AcHgRbSe3 [#11] / r2SCAN+rVV10 / DOS-weighted average of E − E_VBM over occupied Ac 5f states -2.14 eV / number of 4p electrons per selenium atom in filled states 4.8 / DOS-weighted average of E − E_VBM over occupied Se 4p states -1.44 eV
Br6PbRbSb [#149] / r2SCAN+rVV10 / DOS-weighted average of E − E_VBM over occupied Sb 5s states -7.34 eV / number of 5p electrons per antimony atom in filled states 2.1 / number of 4p electrons per bromine atom in filled states 5.4 / DOS-weighted average of E − E_VBM over occupied Br 4p states -1.74 eV
Cl4FrMnTl [#11] / r2SCAN+U+rVV10 / DOS-weighted average of E − E_VBM over occupied Cl 3p states -1.88 eV
CsS3ScZn [#63] / r2SCAN+rVV10 / DOS-weighted average of E − E_VBM over occupied S 3p states -1.98 eV
Cl5InK4 [#12] / r2SCAN+rVV10 / DOS-weighted average of E − E_VBM over occupied Cl 3p states -2.18 eV
As2BaLaS6 [#14] / r2SCAN+rVV10 / DOS-weighted average of E − E_VBM over occupied As 4s states -10.37 eV / number of 4p electrons per arsenic atom in filled states 2.7 / number of 3p electrons per sulfur atom in filled states 4.6 / DOS-weighted average of E − E_VBM over occupied S 3p states -2.71 eV
Ag2AuBiCl6 [#1] / r2SCAN+rVV10 / DOS-weighted average of E − E_VBM over occupied Au 5d states -2.55 eV / number of 3p electrons per chlorine atom in filled states 5.5 / DOS-weighted average of E − E_VBM over occupied Cl 3p states -2.88 eV
BrCl2CsSn [#140] / r2SCAN+rVV10 / DOS-weighted average of E − E_VBM over occupied Br 4p states -3.74 eV / number of 3p electrons per chlorine atom in filled states 5.5 / DOS-weighted average of E − E_VBM over occupied Cl 3p states -4.05 eV
Ba2In2MgP4 [#12] / r2SCAN+rVV10 / DOS-weighted average of E − E_VBM over occupied P 3p states -2.43 eV
Au2Ga2SSe3 [#5] / r2SCAN / DOS-weighted average of E − E_VBM over occupied Se 4p states -2.63 eV / number of 3p electrons per sulfur atom in filled states 4.6 / DOS-weighted average of E − E_VBM over occupied S 3p states -3.76 eV
K3NaTe6Th2 [#12] / r2SCAN+rVV10 / DOS-weighted average of E − E_VBM over occupied Te 5s states -9.85 eV / number of 5p electrons per tellurium atom in filled states 4.8 / DOS-weighted average of E − E_VBM over occupied Te 5p states -1.42 eV
Nd3S8Tl4Tm [#166] / r2SCAN+rVV10 / DOS-weighted average of E − E_VBM over occupied S 3p states -2.49 eV